{"compound": "BaAu₂O₄ (001) surface", "space_group": "I4₁/a", "system": "top layer a half-occupied layer of Au, then 2 O", "method": "r²SCAN", "surface energy [J/m2]": 1.36}
{"compound": "PtIn₂ (100) surface", "space_group": "Fm3̄m", "system": "top layer a half-occupied layer of Pt, then 2 In", "method": "r²SCAN", "surface energy [J/m2]": 1.26}
{"compound": "FeHC₅O₄ (201̄) surface", "space_group": "C2/m", "system": "top layer O, then O and Fe₂H₂C₁₀O₄", "method": "r²SCAN", "surface energy [J/m2]": 0.13}
{"compound": "SrCaCuGeSi2", "space_group": "Fmmm", "system": "(111) surface, ending in CuSi over SrCa", "method": "r²SCAN", "surface energy [J/m2]": 0.96}
{"compound": "NaHF₂ (sodium bifluoride)", "space_group": "Pnnm", "system": "(010) facet, top layer F, then NaH", "method": "r²SCAN", "surface energy [J/m2]": 0.26}
{"compound": "GeSi2As3", "space_group": "C2/m", "system": "(20-1) surface, ending in As over 2 As", "method": "r2SCAN+rVV10", "surface energy [J/m2]": 0.15}
{"compound": "K2(OH)Br", "space_group": "P21/m", "system": "(100) surface, ending in H over Br", "method": "r²SCAN", "surface energy [J/m2]": 0.16}
{"compound": "MnCoGa2", "space_group": "P4/mmm", "system": "(102) surface, ending in Ga over MnCo", "method": "r²SCAN", "surface energy [J/m2]": 1.30}